Q: What does PBEsol on r2SCAN geometries give for dissolved Mg in CuAl2 [I4/mcm] (rich limits set by the pure elements or spontaneous vacancies, ignoring other compounds) (remark: the same calculation in r2SCAN missed its lab check; this route is in doubt)?
A: The Cu-rich equilibrium activation enthalpy of diffusion via V_Al, with its most stable site as the zero of energy is 1.72 eV and the Al-rich equilibrium activation enthalpy of diffusion via V_Al, with its most stable site as the zero of energy is 1.98 eV.

Q: What does PBEsol on r2SCAN geometries give for Ta solute in TiAl3 [No. 139] (Δμi ≤ 0 and vacancy E_f ≥ 0 as the only bounds on the rich limits, no limits from other compounds) (remark: the same calculation in r2SCAN missed its lab check; this route is in doubt)?
A: The Ti-rich equilibrium activation enthalpy of diffusion via V_Al, with its most stable site as the zero of energy is 2.98 eV and the Al-rich equilibrium activation enthalpy of diffusion via V_Al, with its most stable site as the zero of energy is 5.61 eV.